## dissociation of GeOCl⁻ into GeO⁻ and Cl in the gas phase
ωB97M-V//ωB97X-D3(BJ) results
remark: not checked against measurements
E_diss at 0 K: 4.70 eV

## hexagonal CdSe, yttrium atom occupying a cadmium lattice site (Y_Cd)
DD-RSH-CAM results
remark: a further charge may be stable; this method missed its lab check
maximum stable charge state: 1 e
lowest stable defect charge state: 0.00 e

## the aqueous equilibrium [Ru(H2O)6]³⁺ + C4H4O4²⁻ ⇌ [Ru(C4H5O4)(OH)(H2O)4]⁺ + H2O, ligand, in any protonation state: succinate
ωB97M-V/C-PCM//B3LYP-D4 with no outer waters results
remark: the same calculation in ωB97M-V/SMD missed its lab check
base-10 logarithm of the binding constant K at 25 °C: 46.1

## (0001)-oriented β-Si3N4 with 6.0 NH2 and 6.0 NH surface species per nm², band of the bend of NH bonded to two Si (the lower in wavenumber of 2 such; one mode per cell) at the reacting site after the step N-H* + MoF6 → N-MoF5* + HF, 1.5 nm² cell
DFT-PBEsol results
remark: not checked against measurements; the product may have lower forms; rough, from few k-points
total in-plane IR intensity per cell (both components added): 30 km/mol

## reaction Zn(Me-amd)* → Zn* + Me-amd* on Rh(111), Me-amd: N,N'-dimethylacetamidinate
harmonic transition-state theory on rev-vdW-DF2 results
remark: this method missed its lab check on barriers
log10 of the forward rate coefficient in s⁻¹ at 200 °C: 12.5
log10 of the forward rate coefficient in s⁻¹ at 300 °C: 12.5
log10 of the forward rate coefficient in s⁻¹ at 400 °C: 12.5
common logarithm of the rate constant of the back reaction in s⁻¹ per site, at 300 °C and unit coverages: 9.5

## InGaZnO4 with an amorphous structure, O atom (bonded to 1 In, 1 Ga and 1 Zn; 3.23 Å from the defect) at an O vacancy holding one H (charge -1; as H on metal; the missing O was bonded to 2 In and 2 Zn; nearest metals In at 2.0 Å, Zn at 2.0 Å, In at 2.5 Å, Zn at 2.8 Å and Ga at 3.6 Å)
HSE06 on r2SCAN geometries results
remark: such values missed their lab check; a learned potential made the glass; it may ionize in a larger cell; metals trap two of the electrons, and in HSE06 such forms are almost never as stable as charge +1
electric quadrupole coupling constant C_Q of the O-17 nucleus: 5.35 MHz

## aqueous-phase oxidation by the HO2⁻ anion of the Si–H bond in SiGe modeled as a Si(GeH3)(SiH3)2–H cluster, 3 further explicit waters, etchant at 1 mol/L, an alternative to the lowest path found, one-step oxidation
ωB97M-V/SMD//B3LYP-D4 results
remark: this method missed its lab check; probably too high, as this functional overestimates saddles with a long O-O bond
maximum Gibbs energy rise from the reactants or any minimum to a later transition state at 25 °C: 100.0 kJ mol⁻¹

## bare Al(111) following bromine adsorption, 3.6 × 10¹⁴ cm⁻² Br added, 0.83 nm² cell
r2SCAN+rVV10 results
average Bader charge, before surface modification, on surface Al atoms that receive 1 added Br: 0.01 e
q_Al from Bader analysis, averaged over surface Al with 1 bonded added Br, after modification: 0.48 e
average initial length of the Al–Al back bonds left unbroken by the modification, for surface Al atoms that bond to 1 added Br: 2.833 Å
mean Al–Al back-bond length after modification, intact back bonds of surface Al bonded to 1 added Br: 2.874 Å

## Hf(NMe2)4 adsorbed on bare Ge(100), with buckled dimers (p(2×2)), coverage 0.78 per nm², intact
HSE06-D3//r2SCAN+rVV10 results
remark: the same calculation in r2SCAN+rVV10 missed its lab check
adsorbate binding energy E_b (more negative = stronger binding): -2.95 eV

## the intermediate in the aqueous cleavage of the Si-O bond of SiH-O at a corner of the cage Si4O6, whose other corners bear H (a cluster model of hydrogen silsesquioxane) by acid hydrolysis with H3O⁺, 3 further explicit waters, etchant at 1 mol/L, associative path; at this point: adduct
ωB97M-V/SMD//B3LYP-D4 results
bond order (Wiberg) of the Si–O linkage to the departing fragment: 0.52
IAO net charge q(Si) of the central atom: 1.59 e
IAO partial charge of the leaving oxygen atom: -0.99 e

## methylated amorphous SiO2 (a model of SiOCH), with 2.8 Si-CH3 and 1.4 OH per nm², reaction [C4H6O2]H* + RuO4 → [C4H6O2]ORuO2(OH)* at a full inhibitor layer of butanoic acid (bound by nPrCOOH + OH* → C4H7O2* + H2O; 0.7 per nm²), 1.45 nm² cell, gas at 10 Pa
transition-state theory on optB88-vdW//r2SCAN+rVV10 results
remark: not checked against measurements; one patch of a glass that a learned potential made; the slab may have a lower form; with estimated vibrations
Arrhenius activation energy of the reaction from the adsorbed state at 250 °C: 0.89 eV
common logarithm of the forward reaction rate coefficient (per second, from the adsorbed state) at 250 °C: 3.6
log10 of the reverse rate constant in s⁻¹ at 250 °C: 1.5
log10 of the forward turnover frequency in s⁻¹ at 250 °C, neglecting the reverse reaction: -4.3

## o-HfO2 (Pca2_1, #29), magnesium–silicon defect pair (Mg_Hf–Si_Hf), in its lowest form at each charge
hybrid DFT (HSE06) results
remark: the supercell may bias an open shell's anisotropy; not checked against measurements
minimum principal component of the elastic dipole tensor, charge state -3, Fermi level at the valence band maximum (positive for expansion): 3.8 eV
intermediate principal double-force moment of the defect (elastic dipole, positive = expansive), charge -3, Fermi level at the top of the valence band: 11.3 eV
P_max(q = -3, E_F = E_VBM), largest eigenvalue of the elastic dipole tensor (positive = expansion): 14.9 eV